Simulation summary

Crystal & Space group & Theory & Remark & ΔE$_{mix}$ vs. Fm-3m Ce and Fm-3m La [meV/atom] \\
\hline
LaCe$_7$ & #225 & PW91 & doubtful: it includes the strain energy of another functional's geometry & 39.46 \\